Calculated properties

According to PET-OMAD-S (machine-learned potential), the zirconium zinc silicide Zr3Zn4Si2 (space group No. 189) has a bulk modulus of 120 GPa.
At the PET-OMat-S (machine-learned potential) level, Cu9AuSn2 (space group P4/mmm) shows a bulk modulus of 117 GPa.
At the EAM (force field) level, the Ti-Ag-Al compound TiAg2Al (space group No. 123) (remark: doubtful: it relaxed to a cell whose proportions differ from the given one's by over 8%) shows a bulk modulus of 102 GPa.
According to r2SCAN, the cobalt rhodium arsenide CoRhAs2 (space group No. 164) has a bulk modulus of 176 GPa.
At the r2SCAN level, the yttrium cobalt carbide Y3CoC4 (space group No. 12) (in the Ca3CoC4 lattice) shows a bulk modulus of 78 GPa.
At the PBEsol level, CsGeO6Br (space group No. 149) (in the CsGeO6I lattice) shows a bulk modulus of 45 GPa.
At the BEEF-vdW level, the vanadium nickel nitride V3NiN (space group No. 221) (in the V3PtN lattice) shows a bulk modulus of 183 GPa.
According to r2SCAN+D3(BJ), BiSF (space group No. 156) has a bulk modulus of 47 GPa.
At the PET-OMAD-S (machine-learned potential) level, InAl2P2Sb (space group Imm2) shows a bulk modulus of 66 GPa.
At the SevenNet-0 (machine-learned potential) level, NdSCl (space group No. 129) shows a bulk modulus of 71 GPa.
At the PET-OMat-S (machine-learned potential) level, the Fe-Co-Ni compound Fe2CoNi4 (space group No. 44) shows a bulk modulus of 175 GPa.
According to PET-OMAD-S (machine-learned potential), the tungsten germanide W2Ge3 (space group No. 12) has a bulk modulus of 154 GPa.